monoclinic Li₂BaSiSSe₃ (Cm, #8), chlorine substitutional on selenium (site 1 of 2), 1 in 12
functional: revTPSS
total magnetization of the cell: 1 Bohr magnetons
maximum site-projected spin moment: 0.263 Bohr magnetons

rhombohedral Y₂Sc₅InN₈ (R3m, #160), neutral vacant yttrium site (site 2 of 2), 48-atom cell
functional: r²SCAN
remark: doubtful: the moment doesn't fit the electron count, so bands are partly filled on this k-mesh
total magnetization of the cell: 1.626 Bohr magnetons
maximum site-projected spin moment: 0.316 Bohr magnetons

monoclinic CdInGaO₄ (Cm, #8), neutral vacant indium site (6-fold site), 28-atom cell
functional: BEEF-vdW
total magnetization of the cell: 2.999 Bohr magnetons
maximum site-projected spin moment: 0.452 Bohr magnetons

antiperovskite Sm₃AlC, neutral vacant aluminum site, 40-atom cell
functional: HISS
remark: doubtful
total magnetization of the cell: 122.8 Bohr magnetons

rhombohedral InGaAl₂P₄ (R3m, #160), neutral vacant gallium site, 32-atom cell
functional: LAK
remark: doubtful: the moment doesn't fit the electron count, so bands are partly filled on this k-mesh
total magnetization of the cell: 1.222 Bohr magnetons
maximum site-projected spin moment: 0.323 Bohr magnetons

Y3TaO7 (P-1), F substituting for O (site 4 of 7), 1 in 28
functional: PBEsol
total magnetization of the cell: 1 Bohr magnetons
maximum site-projected spin moment: 0.157 Bohr magnetons

Cs2NbOCl5 (I4mm), neutral Cs vacancy, 36-atom cell
functional: PBEsol
total magnetization of the cell: 0.948 Bohr magnetons
maximum site-projected spin moment: 0.181 Bohr magnetons

monoclinic ScBi₂AlO₆ (P2₁/c, #14), lead substitutional on bismuth, 1 in 8
functional: r2SCAN+rVV10
total magnetization of the cell: 1 Bohr magnetons
maximum site-projected spin moment: 0.165 Bohr magnetons

monoclinic HfZr₃S₃Se₅ (Cm, #8), bismuth substitutional on zirconium (next to 2 S and 4 Se), 1 in 6
functional: LDA
remark: doubtful
total magnetization of the cell: 0.000 Bohr magnetons
maximum site-projected spin moment: 0.000 Bohr magnetons

Mo2VSe2Te4 (P3m1), Bi substituting for Se (site 1 of 2), 1 in 8
functional: r²SCAN
remark: doubtful: the moment doesn't fit the electron count, so bands are partly filled on this k-mesh
total magnetization of the cell: 5.999 Bohr magnetons
maximum site-projected spin moment: 1.599 Bohr magnetons

Zn2SiO4 (P-3m1), N substituting for O (4-fold site), 12.5% N
functional: r²SCAN
total magnetization of the cell: 1 Bohr magnetons
maximum site-projected spin moment: 0.417 Bohr magnetons

Sr2MnS2F2 (P-4m2), In substituting for Mn, 1 in 4
functional: LDA
remark: doubtful: the moment doesn't fit the electron count, so bands are partly filled on this k-mesh
total magnetization of the cell: 4.74 Bohr magnetons
maximum site-projected spin moment: 3.893 Bohr magnetons